First-principles data

Sc5Co4Pd intermetallic in P4/mmm, #123 (-1% biaxial strain in the (001) plane) was studied in r²SCAN, where its lattice constant a equals 3.062 Å, its lattice constant c equals 16.37 Å, its density equals 6.136 g/cm³, its mean distance to the nearest neighbour equals 2.691 Å, its shortest distance from Pd to its first shell of neighbours equals 2.858 Å and its longest distance from Pd to its first shell of neighbours equals 3.424 Å.

Within HSE, LaYO3 (lanthanum yttrium oxide) in R-3, #148 is found to have a lattice constant a of 5.966 Å, a lattice constant c of 15.54 Å, a density of 5.737 g/cm³, a mean distance to the nearest neighbour of 2.276 Å, a shortest distance from Y to its first shell of neighbours of 2.255 Å and a longest distance from Y to its first shell of neighbours of 2.332 Å.

Within r²SCAN, AuSi4Sb2 in C2/m, #12 (+2% biaxial strain in the (001) plane) is found to have a lattice constant a of 14.12 Å, a lattice constant b of 3.877 Å, a lattice constant c of 6.284 Å, a density of 5.866 g/cm³, a mean distance to the nearest neighbour of 2.512 Å and a shortest distance from Sb to its first shell of neighbours of 2.633 Å.

V2TiZr2N5 (vanadium titanium zirconium nitride) in R3m, #160 (+1.5% uniaxial strain along [0001]) was studied in r²SCAN, where its lattice constant a equals 3.075 Å, its lattice constant c equals 37.53 Å, its density equals 6.519 g/cm³, its mean distance to the nearest neighbour equals 2.147 Å, its shortest distance from V to its first shell of neighbours equals 2.114 Å and its longest distance from V to its first shell of neighbours equals 2.126 Å.

Within GGA-PBEsol, CoAu5 intermetallic in P4/mmm, #123 (+0.75% biaxial strain in the (001) plane) is found to have a lattice constant a of 2.860 Å, a lattice constant c of 11.74 Å, a density of 18.04 g/cm³, a mean distance to the nearest neighbour of 2.754 Å, a shortest distance from Au to its first shell of neighbours of 2.649 Å and a longest distance from Au to its first shell of neighbours of 2.907 Å.

Within GGA-PBEsol, TiCoNi2 intermetallic in P4/mmm, #123 (+1% biaxial strain in the (001) plane) is found to have a lattice constant a of 3.537 Å, a lattice constant c of 3.599 Å, a density of 8.265 g/cm³, a mean distance to the nearest neighbour of 2.501 Å, a shortest distance from Ti to its first shell of neighbours of 2.501 Å and a longest distance from Ti to its first shell of neighbours of 2.523 Å.

Within HSE, SiO2 in P6222 is found to have a lattice constant a of 5.064 Å, a lattice constant c of 5.542 Å, a density of 2.432 g/cm³ and a mean distance to the nearest neighbour of 1.608 Å. Experimentally, it has a = 4.999, c = 5.457 Å (β-quartz (high temperature), high-temperature phase) and a density of 2.53 g/cm³ (β-quartz, high-temperature form).

Ca2BiI (calcium bismuth iodide) in R-3m, #166 was studied in r²SCAN, where its lattice constant a equals 4.690 Å, its lattice constant c equals 22.70 Å, its density equals 4.793 g/cm³ and its mean distance to the nearest neighbour equals 3.225 Å.